formula & space group & system & method & work function [eV] & observed \\
\hline
Ba3ScTe2Se3 & P63/mcm & (11-20) surface & r2SCAN+rVV10 & 2.21 & - \\
CaMg2PdSi & I4/mmm & (001) surface & r2SCAN & 2.59 & - \\
beta-ZrSi & Cmcm & (131) surface & r2SCAN+rVV10 & 3.48 & - \\
TaRuH(0 0 1) surface & Pmma, no. 51 & - & r2SCAN+rVV10 & 4.19 & - \\
La₂IrAu(1 1 0) surface & Fm3̄m, no. 225 & - & r2SCAN+rVV10 & 2.82 & - \\
BaRh₃B₂(101̄0) surface & P6/mmm, no. 191 & - & PBE & 2.40 & - \\
LaYbBiTe(1 0 0) surface & F4̄3m, no. 216 & - & r2SCAN+rVV10 & 3.42 & - \\
fcc Pa(1 0 0) surface & - & - & r2SCAN & 3.43 & - \\
CsY₄In₅(0 0 1) surface & P4/mmm, no. 123 & - & PBE & 1.80 & - \\
Zr₁₁Te₈(1 0 1̄) surface & C2/m, no. 12 & - & r2SCAN+rVV10 & 3.73 & - \\
Ba₅Pd₃H₂(4 0 1̄) surface & C2/m, no. 12 & - & r2SCAN & 2.19 & - \\
PdWS₂(101̄0) surface & P6₃mc, no. 186 & - & r2SCAN+rVV10 & 4.95 & - \\
PtGa₄(1 0 0) surface & P4/mmm, no. 123 & - & r2SCAN & 4.16 & - \\
L12 LaPb3 & Pm-3m & (221) surface & PBE & 3.47 & - \\
alpha-Al(1 0 0) surface & - & - & PBE & 4.24 & work function 4.2 eV (fcc, single crystal, (100) face) \\
Chevrel phase MgMo₆S₈(011̄2) surface & - & - & r2SCAN & 5.40 & - \\